Simulation summary

Formula & Symmetry & System & Method & Remark & Formation energy [eV per atom] \\
\hline
Sn$_{2}$SSe & R$\bar{3}$m & ordering with R$\bar{3}$m symmetry, 25% of pairs unlike & LAK & doubtful: it includes the strain energy of another functional's geometry & -0.29 \\
manganese niobium oxide (MnNbO$_{4}$) & I$\bar{4}$m2 & - & vdW-DF-C09 & - & -2.36 \\